DFT results

clean AlN(000-1)-2×2 with Al adatoms, reaction Ga(C2H5)3(g) → Ga(C2H5)2* + C2H5* (dissociative adsorption; Ga(C2H5)2 goes to the N rest atom and C2H5 to the Al adatom) at an adatom and the nearest rest atom (bare Al and bare N), 1.00 nm² cell by r2SCAN+rVV10 -> new Ga-N bond length in the product 1.88 Å, new C-Al bond length in the product 1.96 Å